First-principles data

Q: What does DFT-r2SCAN give for Ag3Zn2Ga2 (space group C2/m, No. 12)?
A: The dNN(Ag–Ga) is 2.68 Å and the nearest-neighbour spacing d(Zn–Zn) is 2.72 Å.

Q: What does DFT-r2SCAN give for TiTa6W2 (space group C2/m, No. 12)?
A: The dNN(Ta–W) is 2.75 Å and the dNN(Ti–W) is 2.83 Å.

Q: What does DFT-r2SCAN give for Zr3MnRu4 (space group P4/mmm)?
A: The dNN(Mn–Ru) is 2.71 Å and the dNN(Zr–Ru) is 2.76 Å.

Q: What does DFT-r2SCAN give for LaScCu2Ga2 (space group P-3m1, No. 164)?
A: The dNN(Cu–Ga) is 2.49 Å, the dNN(Sc–Cu) is 2.82 Å and the dNN(La–Ga) is 3.29 Å.

Q: What does DFT-r2SCAN give for MoCrAs4 (space group Cm, No. 8)?
A: The nearest-neighbour spacing d(As–As) is 2.43 Å, the dNN(Cr–As) is 2.50 Å and the dNN(Mo–As) is 2.59 Å.

Q: What does DFT-r2SCAN give for Sr2Pt2Ge (space group C2/c)?
A: The dNN(Pt–Ge) is 2.58 Å and the dNN(Sr–Pt) is 3.12 Å.

Task: estimate the r2SCAN+rVV10 result for Ag2ScAlTe4 (space group I-4, No. 82).
Answer: dNN(Al–Te) 2.62 Å, dNN(Ag–Te) 2.78 Å and dNN(Sc–Te) 2.79 Å

Task: estimate the r2SCAN+rVV10 result for H2SeO4 (space group P2_12_12_1, No. 19).
Answer: dNN(H–O) 1.01 Å and dNN(Se–O) 1.61 Å

Q: What does DFT-r2SCAN give for YNi2GeSi (space group I4mm, No. 107)?
A: The dNN(Ni–Si) is 2.27 Å, the dNN(Ni–Ge) is 2.35 Å and the dNN(Y–Ge) is 3.07 Å.

Task: estimate the r2SCAN+rVV10 result for Sr3CdBr8 (space group C222, No. 21).
Answer: dNN(Cd–Br) 2.77 Å and dNN(Sr–Br) 2.99 Å

Q: What does r2SCAN+rVV10 give for Ca2InSbP (space group P2_1/m, No. 11)?
A: The dNN(In–P) is 2.57 Å, the dNN(Ca–P) is 2.90 Å and the dNN(In–Sb) is 3.14 Å.

Task: estimate the DFT-r2SCAN result for ZrTiAg (space group I4mm, No. 107).
Answer: dNN(Ti–Ag) 2.82 Å and dNN(Zr–Ti) 2.96 Å

Q: What does DFT-r2SCAN give for La2Zn4In3Ga (space group P-4m2, No. 115)?
A: The dNN(Zn–In) is 2.60 Å, the dNN(Zn–Ga) is 2.67 Å and the dNN(La–Zn) is 3.40 Å.

Q: What does DFT-r2SCAN give for CeNiGa (space group P-62m, No. 189)?
A: The dNN(Ni–Ga) is 2.55 Å and the dNN(Ce–Ni) is 2.85 Å.

Q: What does r2SCAN+rVV10 give for Tl3PaU3Te8 (space group R-3m, No. 166)?
A: The dNN(Pa–Te) is 3.11 Å, the dNN(U–Te) is 3.14 Å and the dNN(Tl–Te) is 3.42 Å.

Task: estimate the DFT-r2SCAN result for Y12In3Al (space group P4/mmm, No. 123).
Answer: dNN(Y–Al) 3.39 Å, nearest-neighbour spacing d(Y–Y) 3.39 Å and dNN(Y–In) 3.43 Å

Task: estimate the DFT-r2SCAN result for Cu13CrGe3S16 (space group P-43n).
Answer: dNN(Cr–S) 2.19 Å, dNN(Ge–S) 2.25 Å and dNN(Cu–S) 2.26 Å

Q: What does r2SCAN+rVV10 give for C8H13CdCl2N5O4 (space group P-1, No. 2)?
A: The dNN(O–H) is 0.97 Å, the dNN(N–H) is 1.01 Å, the dNN(C–H) is 1.08 Å, the dNN(C–O) is 1.25 Å, the dNN(C–N) is 1.31 Å and the dNN(Cd–O) is 2.30 Å.

Q: What does DFT-r2SCAN give for Hf3TiRh2 (space group P4mm, No. 99)?
A: The dNN(Ti–Rh) is 2.71 Å and the dNN(Hf–Rh) is 2.80 Å.

Q: What does r2SCAN+rVV10 give for C7H16F3NO3S (space group P-1, No. 2)?
A: The dNN(H–N) is 1.03 Å, the dNN(C–H) is 1.09 Å, the dNN(C–F) is 1.33 Å and the dNN(O–S) is 1.44 Å.

Q: What does r2SCAN+U give for CdCr2PaO8 (space group I-4m2, No. 119)?
A: The dNN(Cr–O) is 1.70 Å, the dNN(Pa–O) is 2.18 Å and the dNN(Cd–O) is 2.29 Å.

Task: estimate the r2SCAN+U result for Li2MgFeF6 (space group P1).
Answer: dNN(Li–F) 1.89 Å, dNN(Mg–F) 1.96 Å and dNN(Fe–F) 1.99 Å

Task: estimate the r2SCAN+rVV10 result for Cs2NpPuSe4 (space group P2/m, No. 10).
Answer: dNN(Np–Se) 2.95 Å, dNN(Pu–Se) 2.95 Å and dNN(Cs–Se) 3.59 Å

Task: estimate the DFT-r2SCAN result for RbTi2SbO6 (space group C2/c, No. 15).
Answer: dNN(Ti–O) 1.75 Å, dNN(Sb–O) 1.98 Å and dNN(Rb–O) 2.74 Å